1. CdTe (F-43m, No. 216), uniaxial strain ⊥ (100), zero transverse strain: RPBE true tensile stress at 1.2% strain 0.49 GPa, true tensile stress at 3% strain 1.19 GPa, true tensile stress at 6% strain 2.28 GPa, true tensile stress at 9% strain 3.28 GPa, true tensile stress at 12% strain 4.18 GPa, true tensile stress at 15% strain 5.00 GPa
2. W (Im-3m, No. 229), ordered substitutional alloy with Pb occupying 1/16 of the W sites, charge-neutral W15Pb cell with Pm-3m symmetry, uniaxial tensile loading along [100], all other stress components relaxed to zero: GGA-PBEsol true tensile stress at 15% strain 20.7 GPa, true tensile stress at 17.5% strain 20.5 GPa, true tensile stress at 20% strain 16.8 GPa